Computed values

Crystal; Symmetry; Case; Functional; Remark; Result
ZrK2PoO6; P4/mmm, no. 123; P4/mmm configuration, 67% heteroatomic pairs; LDA; doubtful: it includes the strain energy of another functional's geometry; relative energy E_rel (reference: Fm-3m ordering) 47.45 meV atom⁻¹
Pb2HfTiO6; P4/mmm; P4/mmm order with 67% unlike pairs; HSE06; -; relative energy E_rel (reference: Fm-3m ordering) 12.72 meV atom⁻¹
TlAuPd2; P42/mmc, no. 131; -; SCAN; doubtful: it includes the strain energy of another functional's geometry; relative energy E_rel (reference: Fm-3m ordering) 30.64 meV atom⁻¹
InLuCs2I6; P4/mmm, no. 123; P4/mmm configuration, 67% heteroatomic pairs; HSE06; doubtful: it includes the strain energy of another functional's geometry; relative energy E_rel (reference: Fm-3m ordering) 81.96 meV atom⁻¹
ZnCu2Sc; P4/mmm, no. 123; P4/mmm configuration, 33% heteroatomic pairs; RPA@r2SCAN; -; relative energy E_rel (reference: Fm-3m ordering) 68.97 meV atom⁻¹
NiHfSr2O6; P4/mmm, no. 123; P4/mmm configuration, 33% heteroatomic pairs; r2SCAN; doubtful; relative energy E_rel (reference: Fm-3m ordering) 57.38 meV atom⁻¹
Sr2AlNbO6; P4/mmm; P4/mmm order with 67% unlike pairs; PBEsol; -; relative energy E_rel (reference: Fm-3m ordering) 42.55 meV atom⁻¹
Cs2NaScCl6; P4/mmm; P4/mmm order with 33% unlike pairs; optB86b-vdW; doubtful: it includes the strain energy of another functional's geometry; relative energy E_rel (reference: Fm-3m ordering) 99.34 meV atom⁻¹
TaTiW2; P4/mmm; -; optB86b-vdW; doubtful: it includes the strain energy of another functional's geometry; relative energy E_rel (reference: Fm-3m ordering) 14.56 meV atom⁻¹
InLi2Ce; P4/mmm, no. 123; P4/mmm configuration, 33% heteroatomic pairs; PBEsol; -; "relative energy E_rel (reference: Fm-3m ordering) 131.8 meV atom⁻¹; mean density of states in a window of roughly ±0.4 eV centred on EF 1.750 states/eV per atom"
Al2NiPt; P4/mmm, no. 123; P4/mmm configuration, 33% heteroatomic pairs; r2SCAN; doubtful; relative energy E_rel (reference: Fm-3m ordering) 28.55 meV atom⁻¹
Mn2WNb; P4/mmm, no. 123; P4/mmm configuration, 67% heteroatomic pairs; LDA; doubtful: it includes the strain energy of another functional's geometry; relative energy E_rel (reference: Fm-3m ordering) 2.631 meV atom⁻¹